| crystal | symmetry | case | functional | remark | E_f [eV] |
|---|---|---|---|---|---|
| spinel CdIn2O4 | - | neutral Zn at an interstitial site (Zn_i), 28-atom host supercell, chemical potentials taken from the elemental phases | GGA-PBEsol | doubtful | 2.23 |
| La5In3 | C2/c | neutral La-on-In antisite (next to 2 In and 8 La), 32-atom cell, La-rich | r2SCAN meta-GGA | - | -0.11 |